ordered Al0.5Ga0.5N (space group P-4m2, tetragonal), neutral vacant Ga site, 32-atom cell; PBE (remark: doubtful: the cell, or its vacuum, may be too small for this result); net spin moment of the cell: 1 μB; largest spin moment on one atom: 0.322 μB